{"compound": "amorphous Si2N2O with 1.7 NH2, 3.4 OH and 3.4 NH per nm²", "system": "Al atom (bonded to 3 Cl, and to O of the surface) of intact adsorbed AlCl3, coverage 0.85 per nm²", "method": "PBEsol ΔSCF on r2SCAN+rVV10 geometries", "remark": "not checked against measurements; one small patch, and a learned potential made the glass; the surface is metastable, as it has a lower form; a bond of the surface opens", "core-level Al 2p3/2 binding-energy shift (relative to Al bonded to 3 Cl in gaseous AlCl3) [eV]": -3.61}
{"compound": "SiO2/4H-SiC(11-20) stack", "system": "added Si atom (bonded to 4 Si at 2.15 to 2.17 Å; 3.7 Å into the 4H-SiC from the interface) at Si on C's site (charge 0; 3.7 Å into the 4H-SiC from the interface) in a stack", "method": "PBEsol ΔSCF on HSE06 geometries", "remark": "atoms' shifts narrowly missed their lab check; one small model of the interface; the frozen core made Si's shifts 12% too large in test molecules", "core-level Si 2p binding-energy shift (relative to the mean line inside the 4H-SiC without the defect) [eV]": -2.75, "initial-state part of the Si 2p shift (relative to the mean line inside the 4H-SiC without the defect) [eV]": -2.43, "final-state (screening) part of the Si 2p shift (relative to the mean line inside the 4H-SiC without the defect) [eV]": -0.32}
{"compound": "chlorinated rutile TiO2(110), with 2.6 terminal Cl and 2.6 bridging Cl per nm²", "system": "O atom (bonded to Ru; one of 2 alike) of intact adsorbed RuO4, adsorbate coverage of 0.87 per nm²", "method": "r2SCAN on r2SCAN+rVV10 geometries", "remark": "less sure, as electrons probably drifted into a level that the hole pulls down", "Bader charge of O (with the core hole, counting its charge) [e]": -0.37, "adsorbate's gain of Bader electrons with the core hole (which overstates the charge transfer)": 0.60}
{"compound": "adsorbate-free W(110)", "system": "O atom (bonded to S, and to W of the surface) of intact adsorbed MeSO3H, adsorbate coverage of 0.88 per nm²", "method": "RPBE ΔSCF on r2SCAN+rVV10 geometries", "remark": "its lab check passed, but had no case like this; at best metastable, as a reacted form is lower", "core-level O 1s binding energy (from the Fermi level, calibrated to one measured line) [eV]": 532.58}
{"compound": "SiH2CH3 on C6H6-precovered (1.8 nm⁻²) Si-terminated tetragonal MoSi2(112)", "system": "in-plane cell area 1.65 nm²", "method": "RPBE//rev-vdW-DF2", "remark": "the same calculation in rev-vdW-DF2 missed its lab check on clean surfaces", "formation energy (against CH4(g), SiH4(g) and H2(g)) [eV]": 0.26}
{"compound": "gaseous AlH2(OH2)", "system": "name: aquadihydridoaluminium", "method": "binary-encounter-Bethe (BEB) theory on G0W0 levels//ωB97X-D3(BJ)", "remark": "not checked against measurements", "electron-impact ionization rate coefficient (Maxwellian electrons, kT = 2 eV) [m³/s]": 9.8e-16, "electron-impact ionization rate coefficient (Maxwellian electrons, kT = 3 eV) [m³/s]": 4.6e-15, "electron-impact ionization rate coefficient (Maxwellian electrons, kT = 5 eV) [m³/s]": 1.9e-14, "electron-impact ionization rate coefficient (Maxwellian electrons, kT = 10 eV) [m³/s]": 7.1e-14}
{"compound": "wurtzite AlN", "space_group": "#186", "system": "B substitutional on Al complexed with an O substitutional on N, net charge -1, C1 with pseudo-Cs symmetry", "method": "r²SCAN", "mean distance from B to 3 N neighbours (for the defect's B) [Å]": 1.677, "mean distance from O to 3 Al neighbours (for the defect's O) [Å]": 1.824, "net spin moment [μB]": 0}
{"compound": "4H-SiC", "space_group": "#186", "system": "Ir substitutional on Si, 4H polytype, charge -2, spin 3/2, on the hexagonal site of Si, about C3v symmetry, nucleus: Si with 4 C at 1.83 to 1.90 Å, 3.09 Å from the atom with the most spin, mean of 3 alike", "method": "HSE", "remark": "the isotropic part lacks core polarization", "isotropic ²⁹Si hyperfine coupling a [MHz]": -9.12, "axial ²⁹Si hyperfine coupling b (A∥ = a + 2b) [MHz]": -0.38}
{"compound": "reaction Pt(CH3)2(cod)* → Pt(cyclo[CH2CH2CHCHCH2CHCHCH])(CH3)2* + H* on Pt(111)", "system": "cod: 1,5-cyclooctadiene", "method": "rev-vdW-DF2", "remark": "this method puts whole depositions too far uphill; an adsorbate's ring lies on the surface, and has nearly left its metal", "reaction energy (each species adsorbed separately) [eV]": -0.47}
{"compound": "cubic perovskite SrTiO3", "system": "Gd substitutional on Sr, under the most favourable growth conditions for the dopant, Δμ_Gd = -2.57 eV and Δμ_Sr = -2.26 eV relative to the elemental phases", "method": "r2SCAN with HSE06 band edges + a hydrogenic model with r2SCAN's band mass", "remark": "the guest's 4f shell is frozen; not checked against measurements", "formation energy with Fermi level at valence band top (charge 0) [eV]": -0.03}
{"compound": "α-cristobalite SiO2(101) slab bearing 4.9 single silanols (≡Si-OH) per square nanometer of surface", "system": "band of the symmetric Mo-Cl stretch of Cl bonded to Mo (one mode per cell) at the reacting site before the step O-MoCl4* + N2H4 → O-MoCl3(NHNH2)* + HCl (earlier: MoCl5 binds at O-H and loses Cl as HCl), in-plane cell area of 1.6 nm²", "method": "r2SCAN+rVV10", "remark": "such values missed their lab check in r2SCAN+rVV10", "harmonic wavenumber [cm-1]": 401, "harmonic wavenumber with D in place of H [cm-1]": 402}
{"compound": "bare monoclinic HfO2(001)", "system": "ordered monolayer of the phosphonic acid C7H9O3P (R-PO(OH)2 → RPO3H* + H*, R = benzyl, H* on a surface anion), 2.53 molecules per nm², 2 per cell", "method": "rev-vdW-DF2", "remark": "this kind of calculation missed its lab check; such changes were mostly too negative; the surface may rebuild to a lower form; protons moved, so the layer isn't quite the equation's product; includes a rearrangement of the surface", "change in work function on coating (the step in the vacuum level, with no band bending) [eV]": -1.85}
{"compound": "thermal ALD of CuAl2 on Al/Cu-terminated θ-CuAl2(101) from [Cu(Me-amd)]2, then AlH3(N(CH3)3)", "system": "doses: 10 Pa for 2 s then 100 Pa for 10 s, with 5 s purges, Me-amd: N,N'-dimethylacetamidinate", "method": "a mean-field microkinetic model on r2SCAN+rVV10//rev-vdW-DF2 (worse than guessing on published processes)", "remark": "this model missed its lab check; growth from the precursor alone may be false; the precursor already loosens a ligand as it lands; the model has no sink for the precursor's carbon, so any that stays limits growth; saturation is unsure, as dense layers rebuild the surface; the cycles deposit an excess of the co-reactant's metal, off the film's composition, with solid AlN favoured; the amount may depend on the film's assumed reach; the co-reactant alone keeps depositing its own metal", "net Al growth per cycle (100 °C) [atoms/nm²]": 5400, "net Cu growth per cycle (100 °C) [atoms/nm²]": 9.2}
{"compound": "S replacing Ni at the coincidence interface joining the Si-terminated (111) face of NiSi2 to the Ti-terminated (111) face of TiN", "system": "solute in place of Ni, 0.6 Å away from the interface plane, areal density one solute per 0.88 nm², 7:12 cell matching, rotation angle 10.9°, TiN in-plane strains of -2.8% and -2.8%", "method": "r²SCAN", "remark": "not checked against measurements; an idealized interface, with no sites tried inside the TiN; the solute relaxes over 1 Å off that site", "segregation energy from a substitutional site in bulk NiSi2 (negative if bound) [eV]": -1.89}
{"compound": "a Si dangling bond (backed by three O) with added S near the interface of SiO2 on Si0.75Ge0.25(001) strained to Si", "system": "3.6 Å into the amorphous SiO2 from interface 2", "method": "r²SCAN", "remark": "one site in one model; the site was built around H, so may be tight; a lower structure may be missing; not checked against measurements", "passivation reaction energy (negative if exothermic) exchanging atoms with orthorhombic S8 (Fermi level at mid-gap of Si0.75Ge0.25) [eV]": -1.51, "passivation reaction energy (negative if exothermic) from H2S, releasing H2 (Fermi level at mid-gap of Si0.75Ge0.25) [eV]": -1.23}
{"compound": "cubic Y2O3", "system": "Cu substitutional on Y, 6-coordinate Y site, mean Y–O bond length 2.28 Å, spin-only moments 2 μB (charge 0) and 1 μB (charge -1), charge -1 in a higher-lying local minimum", "method": "HISS", "remark": "the carrier changes its orbital on the way; such barriers missed their lab check, and real ones can be far lower", "Marcus capture barrier (electron capture at charge 0) [eV]": 2.30}
{"compound": "amorphous indium-gallium oxide (1:1 In:Ga)", "system": "O atom (bonded to 1 In and 3 Ga; to 1 In and 2 Ga without the defect; 3.08 Å from the defect) at interstitial H (charge -1; as a hydroxyl; nearest metals Ga at 2.4 Å, In at 2.5 Å, In at 2.6 Å, Ga at 3.1 Å and In at 3.2 Å)", "method": "r²SCAN", "remark": "such values missed their lab check; a learned potential made the glass; metals trap two of the electrons, and in HSE06 such forms are almost never as stable as charge +1; includes a lasting rearrangement of the glass", "quadrupole coupling C_Q of ¹⁷O [MHz]": 1.62, "field-gradient asymmetry η": 0.24}
{"compound": "alpha-Al2O3", "space_group": "#167", "system": "N substitutional on O complexed with a vacancy on the O sublattice, μ_tot(q = +2) = 1 μB, μ_tot(q = +1) = 0 μB, q = +1 in a metastable atomic configuration", "method": "HSE", "transition level above valence band (+2/+1) [eV]": 2.00, "transition level below conduction band (+2/+1) [eV]": 6.12}
{"compound": "zircon-type ZrSiO4", "system": "Al substitutional on Si complexed with a F substitutional on O, charge -1, spin 1/2, about Cs symmetry, nucleus: Zr with 7 O at 2.16 to 2.34 Å and 1 F at 2.25 Å, with the most spin", "method": "PBEsol on HSE06 geometries", "remark": "hardly checked against measurements for such a metal; the orbital term is left out, and may be large; the isotropic part lacks core polarization", "axial ⁹¹Zr hyperfine coupling b (A∥ = a + 2b) [MHz]": 19.8}
{"compound": "Ga vacancy with added 3 H near the interface of Al2O3 on As-terminated In0.5Ga0.5As(001)", "system": "at a depth of 5.4 Å in In0.5Ga0.5As, measured from interface 1 between its upper As-terminated (001) face and Al2O3", "method": "HSE", "remark": "one site in one model; this method missed its lab check", "isotropic As-75 hyperfine coupling of the atom with the most spin (charge state +1) [MHz]": 324.0}
{"compound": "an O vacancy with added S near the interface of amorphous HfO2 on amorphous InGaZnO4", "system": "5.7 Å into the amorphous HfO2 from interface 1", "method": "r²SCAN", "remark": "one site in one model; shallow levels aren't counted; the passivant doesn't stay bonded at the defect; includes a wider rearrangement of the stack; a more oxidized form may be more stable", "stable charge across the gap of amorphous InGaZnO4 [e]": 6}
{"compound": "Si3≡C• dangling bond near the Al2O3/4H-SiC(0001) interface", "system": "0.9 Å into the 4H-SiC from interface 2, the C face, (000-1), of 4H-SiC against Al2O3, total charge 0, reaction: C-H + H′2 → C-H′ + HH′", "method": "HSE", "remark": "one path at one site in one model; this method missed its lab check", "energy of the initial state relative to the neutral passivated site alone and H2 in the gas [eV]": 0.54, "energy of the final state relative to the neutral passivated site alone and H2 in the gas [eV]": 0.53}
{"compound": "zinc-blende ZnS", "system": "interstitial Ga diffusion, path: the lowest for long-range travel, charge +3", "method": "r²SCAN", "remark": "a rival form or path lies close; not checked against measurements", "migration barrier at a hydrostatic volume change of -1.5% [eV]": 2.070, "migration barrier at a hydrostatic volume change of +1.5% [eV]": 2.027, "migration barrier at -2% biaxial strain in the (001) plane in the most favourable orientation [eV]": 1.956, "migration barrier at +2% biaxial strain in the (001) plane in the most favourable orientation [eV]": 1.833, "migration barrier at -1% strain under uniaxial stress along [110] in the most favourable orientation [eV]": 2.017, "migration barrier at +1% strain under uniaxial stress along [110] in the most favourable orientation [eV]": 2.006}
{"compound": "diamond-cubic Ge", "space_group": "#227", "system": "substitutional Pd dopant, total spin moment of 0 μB in the 0 charge state and 1 μB in the -1 charge state", "method": "DD-r2SCAN", "remark": "the spin is unsure", "transition level above valence band (0/-1) [eV]": 0.43, "transition level below conduction band (0/-1) [eV]": 0.27}
{"compound": "gas-phase protolysis Sc(acac)3 + HI → Sc(acac)2I + Hacac", "system": "Hacac: acetylacetone (enol), acac: acetylacetonate", "method": "ωB97M-V//ωB97X-D3(BJ)", "Eckart tunneling factor at the highest transition state (100 °C)": 1, "Eckart tunneling factor at the highest transition state (200 °C)": 1, "Eckart tunneling factor at the highest transition state (300 °C)": 1, "Eckart tunneling factor at the highest transition state (400 °C)": 1}
{"compound": "a parallel bilayer of GaSe in AbbA AbbA stacking", "system": "under a vertical pressure of 1 GPa, sites lettered from the bottom, anions in capitals", "method": "optB86b-vdW", "remark": "not checked against measurements; sensitive to the choice of valence shells", "energy (enthalpy) relative to AbbA BccB stacking [meV per unit cell]": 119.42, "interlayer spacing between the facing atomic planes [Å]": 3.663}
{"compound": "shorted capacitor of tetragonal (P4mm) BaTiO3 (001) on SrO-ended SrRuO3(001) and under Pt(001)", "system": "17 cation planes thick, ending in TiO2, cubic perovskite SrRuO3 and fcc Pt strained to fit the film, abrupt single-domain model, polarized away from the top interface, reached by spontaneous reversal from the opposite polarity, at the interface that the polarization points away from", "method": "r2SCAN+rVV10", "remark": "not checked against measurements", "areal density of contacts from the film's O to the electrode's Pt [per nm²]": 12.7, "shortest length of contacts from the film's O to the electrode's Pt [Å]": 2.11, "mean length of contacts from the film's O to the electrode's Pt [Å]": 2.11, "areal density of contacts from the film's Ti to the electrode's Pt [per nm²]": 25.4, "shortest length of contacts from the film's Ti to the electrode's Pt [Å]": 2.93, "mean length of contacts from the film's Ti to the electrode's Pt [Å]": 2.93}
{"compound": "reaction NiCp(NO)* → Ni(Cp)* + NO* on Al-terminated NiAl(100)", "method": "r2SCAN+rVV10//rev-vdW-DF2", "remark": "the same calculation in rev-vdW-DF2 missed its lab check; it probably has a faster way to split; no saddle, as the path falls straight to the products", "energy of the proposed path's top relative to the gas-phase reactant [eV]": -4.03}
{"compound": "GaN(10-10) fully covered with Ga–NH2 and N–H groups (one adsorbate per top-layer Ga or N)", "system": "band of the Hf-N stretch of NH bonded to Ga and Hf (mixed with the Ga-N stretch of NH bonded to Ga and Hf; one mode per cell) at the reacting site after the step N-H* + HfCl4 → N-HfCl3* + HCl, in-plane cell area of 1.0 nm²", "method": "GGA-PBEsol", "remark": "not checked against measurements; the product may have lower forms", "infrared intensity (per cell, field normal to the surface) [km/mol]": 45}
{"compound": "(0001)-oriented β-Si3N4 with 6.0 NH2 and 6.0 NH surface species per nm²", "system": "band of the N-H stretch of weakly hydrogen-bonded NH bonded to two Si (2 modes per cell) at the reacting site before the step N-H* + SiHCl3 → N-SiHCl2* + HCl, in-plane cell area of 1.5 nm²", "method": "r2SCAN+rVV10", "mean length of the stretching bonds [Å]": 1.021, "Cartesian force constant between the bond's two atoms (along the bond) [eV/Å²]": 38.1, "hydrogen-bond length from H to N [Å]": 2.24}
{"compound": "adsorbate-free Cu(111)", "system": "O atom (bonded to C and Si; one of 3 alike) of intact adsorbed (3-aminopropyl)triethoxysilane, adsorbate coverage of 0.67 per nm²", "method": "r2SCAN on r2SCAN+rVV10 geometries", "Bader charge of O (ground state) [e]": -1.40, "range of the initial-state O 1s shifts over the like atoms (highest less lowest) [eV]": 0.15}
{"compound": "the aqueous oxidation of the Ga-N bond of GaCl2(H2O)-NH2 (a cluster model of GaN) by Br2", "system": "3 further explicit waters, etchant at 1 mol/L, multistep oxidation", "method": "ωB97M-V/C-PCM//B3LYP-D4", "remark": "this method missed its lab check; no saddle was found, so a constrained structure stands in for it; includes the metal's uptake of water; the metal may hold too few waters", "Gibbs energy of the first transition state relative to the separated reactants (N-Br forms, 25 °C) [kJ/mol]": 83.7}